Task: estimate the HSE06 ΔSCF on r²SCAN+rVV10 geometries result for an N atom (in a molecule with no bond to the surface; bonded to H, C and N; donating an H bond to O) of intact adsorbed 1,2,4-triazole on hydroxylated α-Al₂O₃(0001) (15.3 bridging OH/nm²) (0.73 nm⁻² coverage) (remark: not checked against measurements).
Answer: core-level N 1s binding-energy shift (relative to N bonded to H, C and N in gaseous triazole) -2.18 eV

Q: What does PBEsol ΔSCF on r²SCAN geometries give for iridium on the gallium site (Ir_Ga) in gallium mononitride (charge +2, atom: N with 1 Ir at 1.93 Å and 3 Ga at 2.02 Å, 1.9 Å from the defect) (remark: such values missed their lab check; less sure, as charge may have moved towards the hole)?
A: The N 1s XPS chemical shift relative to the defect-free host is 1.64 eV.